## Ca2Pd3Ga [R-3m, no. 166]
SevenNet-l3i5 (machine-learned potential) results
K0: 84 GPa